Simulation summary

MgZr₂N (R3̄m) by HISS → density of states within about 0.2 eV of the Fermi level 0.424 states/eV per atom, mean Fermi velocity 4.263 10⁵ m/s